Computed values

scheelite-type lanthanum arsenate
functional: r²SCAN+D3(BJ)-ATM
volume per atom: 13.2 Å3/atom